Computed values

Formula & Symmetry & Case & Method & Remark & Result \\
\hline
pristine TiN(100) & - & ordered monolayer of the amine C10H6F17N (R-NH2 → RNH2*, R = 1H,1H,2H,2H-perfluorodecyl), surface density 3.74 molecules per nm², 2 in each cell & optB88-vdW on rev-vdW-DF2 geometries & not checked against measurements; noisy by about 0.05 eV & substrate work function before coating 3.19 eV \\
Ni substituted at Al sites of the Al$_{3}$Sc(111)/graphene bilayer coincidence interface & - & a single solute atom per 0.87 nm², 3:16 in-plane cell ratio, misoriented by 30°, graphene strained 1.8%/1.8% & rev-vdW-DF2 & not checked against measurements; an idealized interface, with no sites tried inside the graphene & segregation energy at the most stable site, relative to a substitutional site in bulk Al$_{3}$Sc (negative = favorable segregation) 0.56 eV \\
Ga$_{2}$O$_{3}$ (amorphous) & - & O atom (bonded to 3 Ga; 3.58 Å from the defect) at interstitial H (charge -1; as H on metal; nearest metals Ga at 1.6 Å, Ga at 2.0 Å, Ga at 3.1 Å, Ga at 3.6 Å and Ga at 3.6 Å) & r²SCAN & such values missed their lab check; a learned potential made the glass; usually not the lowest form at this charge & ¹⁷O NMR quadrupolar coupling parameter C_Q 4.97 MHz; η$_{Q}$ 0.71 \\
HfF$_{4}$(100) slab & - & reaction Hf(NH2)* + F* + NH3(g) → Hf(NH2)2* + HF(g) at a top Hf atom (originally bonded to 6 F), periodic surface cell, 1.52 nm² in area & r²SCAN+rVV10 & not checked against measurements & reaction energy of the ligand's uptake 0.90 eV \\
Si diffusion along the Rh(111)/N-terminated TiN(111) coincidence interface & - & near-coincidence 16:13 cell, rotated through 13.9°, TiN layer under -0.4% and -0.4% in-plane strain & RPBE & the same calculation in r2SCAN missed its lab check; an idealized interface & substitutional Si energy relative to the most stable Si site there 0.00 eV; relative energy of the substitutional Si–vacancy pair on Rh sites, referenced to the most stable Si state there 0.23 eV \\
pristine Cu(100) & - & C atom (bonded to O and 2 C, and to Cu of the surface; one of 2 alike) of intact adsorbed acetylacetone (enol), 0.99 nm⁻² coverage & PBEsol ΔSCF on r²SCAN+rVV10 geometries & its lab check passed, but had no case like this & C 1s core-level binding energy (CLBE, Fermi-level reference, aligned to one measured peak) 285.21 eV \\
formation of 2 NH$_{2}$* from N$_{2}$H$_{4}$* on Mo(321) at a precoverage of 9.0 CO nm⁻² & - & slab area 1.11 × 10⁻¹⁴ cm² per cell & RPBE//rev-vdW-DF2 & the layer has a lower arrangement that the search missed; counts from the reactant's rearranged layer; the search may have missed a lower arrangement of the layer & transition-state energy relative to that on the clean surface, both referenced to the gas phase 0.14 eV \\
amorphous mixed oxide of indium, gallium and zinc in the atomic proportions 1:2:1 & - & Ga atom (neighbours O at 1.84, 1.85, 1.87 and 1.90 Å; nearest metal Ga at 2.80 Å; 1.93 Å from the defect) at an O vacancy (charge +2; the missing O was bonded to 2 Ga and 1 Zn; nearest metals Ga at 1.9 Å, Zn at 2.3 Å, Ga at 2.6 Å, Zn at 3.2 Å and Zn at 3.2 Å) & HSE06 on r²SCAN geometries & such values missed their lab check; a learned potential made the glass & ⁷¹Ga C_Q 26.3 MHz; η$_{Q}$ 0.49 \\
interstitial F at the Σ5 (210)[001] symmetric tilt grain boundary in fluorite NiSi2 & - & one solute atom per 1.30 nm² & RPBE & not checked against measurements; it's nearly two separate defects in one place; the cut leaves faces that lie above the crystal's plain ones; a host atom has crossed to the other face & effect of solute on work of separation, per solute atom, Rice-Wang (positive = cohesion-enhancing, negative = embrittling), without solute rearrangement to other surface sites -0.70 eV \\
diamond cubic Si & Fd-3m & C on Si's site next to Te on Si's site, net spin 1 μB at charge +1 and 0 μB at charge 0 & HISS & such values missed their lab check & vertical emission energy for recombination of a conduction band electron with the defect in charge state +1 0.46 eV; vertical absorption energy for exciting an electron from the defect at charge 0 to the conduction band 0.77 eV; vertical emission energy for radiative capture of a hole by the defect in charge state 0 0.65 eV; vertical valence-band-to-defect transition energy, initial charge +1 0.97 eV \\
initially bare AlN(10-10), after adsorbing 2.2 Cl per nm² & - & reaction HCl(g) → Cl(surface) + 1/2 H2(g), 0.93 nm² cell & HSE06//r²SCAN+rVV10 & not checked against measurements & coverage-averaged reaction energy, 0 → this coverage -0.79 eV \\
CuAu-ordered AlGaAs$_{2}$ & P$\bar{4}$m2 & Re$_{\mathrm{Ga}}$, chemically ordered alloy, growth conditions giving the lowest formation energy, Δμ(Re) = 0 eV, Δμ(Ga) = -0.75 eV with respect to elemental Re and Ga & r²SCAN with HSE06 band edges & not checked against measurements & formation energy in the +2 charge state with the Fermi level at the valence band maximum 1.96 eV; formation energy in the +1 charge state with the Fermi level at the valence band maximum 2.09 eV; formation energy in the 0 charge state with the Fermi level at the valence band maximum 2.71 eV; formation energy in the -1 charge state with the Fermi level at the valence band maximum 4.47 eV; formation energy (E$_{F}$ = E$_{g}$/2) 2.71 eV \\
beta-silicon carbide & - & Sn$_{\mathrm{C}}$, charge state +2, 2 unpaired electrons, free-carrier scattering neglected, defect concentration 1 × 10²⁰ cm⁻³, T = 300 K, RTA & PBEsol (partly with r²SCAN force constants) + T-matrix and Boltzmann transport & the same calculation in r2SCAN missed its lab check on dopants that give free carriers; the defect's scattering is probably a little low; leaves out scattering by the defect's spin or reorientation; may not be converged in the phonon mesh; rough, as its electronic state depends on the k-points & frequency below which phonons carry 50% of the heat 2.0 THz; mean free path below which phonons carry 50% of the heat 670 nm \\
the reaction SiF2CH3* → CH3* + SiF2* on Si-terminated ZrSi2(021) (axes c < a < b) & - & - & optB88-vdW//rev-vdW-DF2 & the same calculation in rev-vdW-DF2 missed its lab check & activation energy from the adsorbed reactant 1.68 eV \\
reconstructed hydroxylated (0001) surface of hexagonal La$_{2}$O$_{3}$, carrying OH groups, following adsorption of 5.0 HCl per nm² & - & periodic surface cell, 1.20 nm² in area & RPBE//r²SCAN+rVV10 & a rebuilt layer, which a real surface needn't reach & shift of the vacuum level from the unmodified surface, relative to the potential deep in the slab 0.95 eV \\
GaAlAs$_{2}$ (space group P-4m2) in which Si replaces 3.12% of the Ga atoms (3.4×10²⁰ cm⁻³) & - & ordered alloy supercell, periodic charge-neutral doping, pristine r2SCAN lattice constants, SOC not included & r²SCAN & not checked against measurements & number of free electrons per dopant atom 1 \\
α-AlF$_{3}$(01$\bar{1}$2), six-coordinated site & - & ligand transfer F* + AlCl(CH3)2 → CH3* + AlFCl(CH3), which hands CH3 to a top Al atom (originally bonded to 6 F; already with 1 CH3 in place of as many F), periodic surface cell, 1.92 nm² in area & ωB97M-V//r²SCAN+rVV10 & r2SCAN+rVV10 missed its lab check on barriers; a lower path may exist & E(TS) − E(adsorbed state) 2.19 eV; transition state energy with respect to the separated reactants 0.05 eV; reverse activation barrier relative to the adsorbed products 0.54 eV \\
a-In-Ga-O (cation ratio In:Ga = 1:5) & - & O atom (bonded to 3 Ga; 3.80 Å from the defect) at an O vacancy (charge 0; the missing O was bonded to 1 In and 2 Ga; nearest metals Ga at 1.6 Å, Ga at 2.1 Å, In at 2.2 Å, Ga at 3.0 Å and Ga at 3.3 Å) & HSE06 on r²SCAN geometries & such values missed their lab check; a learned potential made the glass & ¹⁷O NMR quadrupolar coupling parameter C_Q 5.03 MHz \\
a-Ga-Zn-O (cation ratio Ga:Zn = 5:1) & - & O atom (neighbours Ga at 1.88 Å (which has 5 O), Ga at 1.93 Å (4 O), Ga at 1.94 Å (4 O); 2.35 Å from the defect) at interstitial H (charge -1; as H on metal; nearest metals Ga at 1.7 Å, Ga at 1.9 Å, Ga at 2.7 Å, Ga at 3.3 Å and Ga at 3.4 Å) & r²SCAN & not checked against measurements; a learned potential made the glass; usually not the lowest form at this charge; without the cell's charged background, about 0.2 eV higher per unit of positive charge; with the core hole its sign may differ & initial-state oxygen 1s core-electron binding energy minus its mean value in the film without defects -0.24 eV; initial-state contribution to the O 1s binding energy shift, referenced to the same atom with no defect present -0.63 eV \\
ligand-exchange pathway from VCl$_{4}$ + SiH$_{2}$I$_{2}$ to VCl$_{3}$I + SiH$_{2}$ClI in the gas phase & - & - & ωB97X-D3(BJ) & - & length of the reacting V–Cl bond in the first reactant 2.12 Å; BO_Mayer(V–Cl) of the reacting bond in reactant 1 1.20; Hirshfeld charge of V in the first reactant 0.34 e; reacting Si-I bond distance in reactant 2 2.41 Å; Mayer bond order of the reacting Si-I bond in the second reactant 1.18; q$_{Hirshfeld}$(Si) in reactant 2 0.24 e \\
m-hafnia & - & Cu$_{\mathrm{i}}$–In$_{\mathrm{Hf}}$ center, charge -1, spin 1/2, about C1 symmetry, nucleus: O with 4 Hf at 2.12 to 2.30 Å, 2.89 Å from the atom with the most spin & HSE & this charge is never the stable one & smallest-magnitude principal value of the ¹⁷O hyperfine tensor -7.74 MHz; oxygen-17 hyperfine interaction tensor eigenvalue with the middle absolute value -7.92 MHz; ¹⁷O principal hyperfine coupling constant (largest in magnitude) -30.3 MHz; core-polarization contribution to the ¹⁷O isotropic hyperfine coupling constant 5.56 MHz \\
a-In-Zn-O (cation ratio In:Zn = 5:1) & - & O atom (bonded to 3 In and 1 Zn; to 3 In without the defect; 3.18 Å from the defect) at interstitial H (charge -1; as H on metal; nearest metals In at 1.9 Å, In at 2.0 Å, Zn at 2.7 Å, In at 3.2 Å and In at 3.4 Å) & r²SCAN & such values missed their lab check; a learned potential made the glass; usually not the lowest form at this charge & ¹⁷O NMR quadrupolar coupling parameter C_Q -2.51 MHz; η$_{Q}$ 0.12 \\
Zn_6/Ge(100)-p(2×2), clean, asymmetric dimers & - & most stable configuration found, no reaction with the surface & r²SCAN+rVV10 & this method missed its lab check & energy gain per atom on clustering of isolated adatoms (positive if clustering is favorable) 0.32 eV; E_(N−1) + E$_{1}$ − E$_{N}$ (adsorbed clusters and isolated adatom) 0.53 eV; E/atom above the bulk metal 0.11 eV; energy released per atom on forming the adsorbed cluster from free gas-phase atoms (positive if exothermic) 1.57 eV; E$_{frag}$ (4 + 2 atoms, fragments adsorbed) 0.93 eV; E$_{frag}$ (3 + 3 atoms, fragments adsorbed) 0.58 eV \\
amorphous mixed oxide of indium, gallium and zinc in the atomic proportions 5:1:3 & - & In atom (bonded to 6 O; 3.14 Å from the defect) at interstitial H (charge +1; as a hydroxyl; nearest metals Ga at 2.5 Å, In at 2.6 Å, In at 2.6 Å, In at 2.9 Å and In at 3.1 Å) & r²SCAN & such values missed their lab check, which had only other elements; a learned potential made the glass & ¹¹⁵In nuclear quadrupole coupling constant (C_Q) -253 MHz; η$_{Q}$ 0.32 \\